- Co$_{5}$V$_{4}$Sb$_{5}$ (I-4), Zr$_{V}$ defect, 1 in 8: r²SCAN substitution energy -0.40 eV
- PtCoY$_{2}$C (P4/mmm), Zn$_{Co}$ defect, 1 in 6: PBEsol substitution energy 1.06 eV
- Cu (C2/m), Pt substituting for Cu (site 1 of 2), 1 in 27: HSE06 (remark: doubtful: it includes the strain energy of another functional's geometry) substitution energy -0.89 eV
- Ta3Mo13 (Amm2), Sc substituting for Ta (site 1 of 2), 1 in 6: PBEsol (remark: doubtful) substitution energy 0.77 eV
- Rh$_{2}$CeSi$_{2}$ (I4/mmm), Ir$_{Rh}$ defect, 1 in 10: PBEsol substitution energy 0.04 eV
- WC-type zirconium monotelluride, S$_{Te}$ defect, 1 in 18: r²SCAN substitution energy -0.93 eV
- AlGaO$_{3}$ (Cm), Cl$_{O}$ defect (site 1 of 9), 1 in 27: r2SCAN+D4 (remark: doubtful: it includes the strain energy of another functional's geometry) substitution energy 8.67 eV
- 4H-tin disulfide, Mo$_{Sn}$ defect, 1 in 8: LDA (remark: doubtful: it includes the strain energy of another functional's geometry) substitution energy 0.24 eV
- ZnCd$_{6}$MgSe$_{8}$ (P-42m), S$_{Se}$ defect (next to 3 Cd and 1 Mg), 1 in 16: r²SCAN substitution energy -0.17 eV
- 3C-aluminum nitride, Au$_{Al}$ defect, 1 in 16: HSE06 (remark: doubtful: it includes the strain energy of another functional's geometry) substitution energy 8.72 eV
- Sr$_{2}$BaS$_{3}$ (Immm), Lu$_{Sr}$ defect, 1 in 10: PBEsol substitution energy 0.79 eV
- Ir$_{3}$Ru (P6$_{3}$/mmc), Co$_{Ru}$ defect, 1 in 6: PBEsol substitution energy 0.11 eV